We ran hybrid DFT (HSE06) on a regular Si-Si bond with added 2 F near the interface of SiO2 on Si0.75Ge0.25(001) strained to Si (1.5 Å into the Si0.75Ge0.25 from interface 1) (remark: one site in one model; includes a wider rearrangement of the stack; its depth differs with its charge; not checked against measurements) and found that its binding energy (positive if bound) relative to 2 separate atoms of interstitial F 8.4 Å into the Si0.75Ge0.25 (Fermi level at the VBM of Si0.75Ge0.25) is 2.87 eV, its binding energy (positive if bound) relative to 2 separate atoms of interstitial F 8.4 Å into the Si0.75Ge0.25 (Fermi level at mid-gap of Si0.75Ge0.25) is 3.78 eV and its binding energy (positive if bound) relative to 2 separate atoms of interstitial F 8.4 Å into the Si0.75Ge0.25 (Fermi level at the CBM of Si0.75Ge0.25) is 3.32 eV.